formula  symmetry  case  functional  remark  effective mass of electrons [m_0]
Ag2Zn2AlGaSe6  P1  -3% uniaxial strain along [010]  DFT-r2SCAN  -  0.13
CdLaPS  R-3m  -  DFT-r2SCAN  -  0.21
PbTl2Br4  C2/m  uniaxial strain ε = -3.6% along [100]  DFT-r2SCAN  -  0.29
C6H7N3O3  P21/c  under biaxial strain of +0.8% in the (001) plane  DFT-r2SCAN  doubtful  4.71